Within LDA, 2H delafossite AgAlO$_2$ ((11-20) in-plane biaxial strain of +2.4%, no out-of-plane cell relaxation) is found to have an energy difference ΔE with respect to the unstrained lattice of 18.06 meV/atom and a ⟨σ$_∥$⟩ (tension positive) of 10.68 GPa.